{"compound": "Ge-doped tetragonal ZrO2 (P42/nmc) with 6.25% of the cation sites substituted", "system": "epitaxially strained to the (111) plane of the polar phase at +1% biaxial strain, in its own lowest-energy orientation, single Zr30Ge2O64 SQS", "method": "r2SCAN+rVV10", "mean Z* of Ge [e]": 3.88, "mean Z* of Zr [e]": 5.40, "mean Z* of O [e]": -2.65}
{"compound": "Ge-doped tetragonal Hf0.5Zr0.5O2 (P42/nmc) with 6.25% of the cation sites substituted", "system": "0 GPa, Hf15Zr15Ge2O64 quasirandom supercell, single configuration", "method": "r2SCAN+rVV10", "remark": "the cell is held, and may deform if free", "mean Z* of Ge [e]": 3.93, "mean Z* of Hf [e]": 5.29, "mean Z* of Zr [e]": 5.38, "mean Z* of O [e]": -2.62}
{"compound": "Ge-doped tetragonal Hf0.25Zr0.75O2 (P42/nmc) with 6.25% of the cation sites substituted", "system": "0 GPa, Zr23Hf7Ge2O64 quasirandom supercell, single configuration", "method": "r2SCAN+rVV10", "remark": "the cell is held, and may deform if free", "mean Z* of Ge [e]": 3.91, "mean Z* of Zr [e]": 5.40, "mean Z* of Hf [e]": 5.34, "mean Z* of O [e]": -2.65}
{"compound": "P21/c-phase ZrO2 doped with germanium (3.12% of cations) and containing uncompensated oxygen vacancies (3.12% of oxygen sites)", "system": "0 GPa, Zr31GeO62 quasirandom supercell, single configuration", "method": "r2SCAN+rVV10", "mean Z* of Ge [e]": 1.48, "mean Z* of Zr [e]": 5.29, "mean Z* of O [e]": -2.67}
{"compound": "Ge/Ti co-doped tetragonal Hf0.5Zr0.5O2 (P42/nmc) with 3.12% Ge and 3.12% Ti on the cation sites", "system": "0 GPa, Hf15Zr15GeTiO64 quasirandom supercell, single configuration", "method": "r2SCAN+rVV10", "remark": "the cell is held, and may deform if free", "mean Z* of Ge [e]": 3.91, "mean Z* of Hf [e]": 5.31, "mean Z* of Zr [e]": 5.40, "mean Z* of Ti [e]": 5.14, "mean Z* of O [e]": -2.65}
{"compound": "monoclinic (P21/c) Hf0.5Zr0.5O2 with Ge on 3.12% of the cation sites and uncompensated vacancies on 3.12% of the O sites", "system": "stress-free, one quasi-random Zr16Hf15GeO62 cell", "method": "r2SCAN+rVV10", "mean Z* of Ge [e]": 1.00, "mean Z* of Hf [e]": 5.17, "mean Z* of Zr [e]": 5.27, "mean Z* of O [e]": -2.63}
{"compound": "monoclinic (P21/c) Hf0.5Zr0.5O2 with Ge on 6.25% of the cation sites", "system": "clamped to the polar phase's (111) plane at 0% biaxial strain, in its own lowest orientation, one quasi-random Hf15Zr15Ge2O64 cell", "method": "r2SCAN+rVV10", "remark": "the monoclinic phase is strongly distorted", "mean Z* of Ge [e]": 4.43, "mean Z* of Hf [e]": 5.21, "mean Z* of Zr [e]": 5.31, "mean Z* of O [e]": -2.60}
{"compound": "P21/c-phase ZrO2 doped with germanium (6.25% of cations) and containing uncompensated oxygen vacancies (1.56% of oxygen sites)", "system": "0 GPa, Zr30Ge2O63 quasirandom supercell, single configuration", "method": "r2SCAN+rVV10", "mean Z* of Ge [e]": 3.62, "mean Z* of Zr [e]": 5.29, "mean Z* of O [e]": -2.63}
{"compound": "P42/nmc-phase ZrO2 with 3.12% Ge cation substitution and uncompensated vacancies on 1.56% of the O sites", "system": "0 GPa, Zr31GeO63 quasirandom supercell, single configuration", "method": "r2SCAN+rVV10", "mean Z* of Ge [e]": 2.84, "mean Z* of Zr [e]": 5.45, "mean Z* of O [e]": -2.73}